First-principles data

F₃In (R3̄c) by GLLB-SC → calculated direct band gap 7.891 eV [experimental value: band gap 8.2 eV]
HfS₄SnTa₂ (P6̄m2) by PET-MAD-S 1.6 (machine-learned potential) → V/N 20.1 Å^3/atom